Calculated properties

- Li3CrSb2 (I-42d): PBE formation energy -0.28 eV per atom
- NiCa2O4 (#139): r2SCAN formation energy -2.23 eV per atom
- Ag3Tl2KS3 (#167): r²SCAN+rVV10 formation energy -0.45 eV per atom
- BeAg2I4 (#121): r²SCAN+rVV10 formation energy -0.38 eV per atom